Pt4Ca2Ge3 in #64
functional: DFT (r2SCAN)
ρ × λ (worst axis): 16.9 ×10⁻¹⁶ Ω m²

PdNiHf in #38
functional: DFT (r2SCAN)
ρ × λ (worst axis): 57.6 ×10⁻¹⁶ Ω m²

RuZrSc2 in #44
functional: DFT (r2SCAN)
ρ × λ (worst axis): 18.2 ×10⁻¹⁶ Ω m²

Ag5Sn in C2
functional: DFT (r2SCAN)
ρ × λ (worst axis): 13.6 ×10⁻¹⁶ Ω m²

Pt2Pd4Mg2B in #139
functional: DFT (r2SCAN)
ρ × λ (worst axis): 17.5 ×10⁻¹⁶ Ω m²

CrPd2Se6 in #12
functional: r²SCAN+rVV10
ρ × λ (worst axis): 87.3 ×10⁻¹⁶ Ω m²
transport spin polarization: 8 %

Ru5MnNb4 in #12
functional: DFT (r2SCAN)
ρ × λ (worst axis): 18.4 ×10⁻¹⁶ Ω m²
transport spin polarization: -11 %

Ru3Cr in #44
functional: DFT (r2SCAN)
ρ × λ (worst axis): 15.5 ×10⁻¹⁶ Ω m²

Al3Cu2PdZrSc2 in #38
functional: DFT (r2SCAN)
ρ × λ (worst axis): 18.6 ×10⁻¹⁶ Ω m²

Pt3NiLa2Sb4 in #115
functional: DFT (r2SCAN)
ρ × λ (worst axis): 47.5 ×10⁻¹⁶ Ω m²

IrCo2Y2B6 in #65
functional: DFT (r2SCAN)
ρ × λ (worst axis): 29.8 ×10⁻¹⁶ Ω m²

WTbC2 in #62
functional: DFT (r2SCAN)
ρ × λ (worst axis): 33.0 ×10⁻¹⁶ Ω m²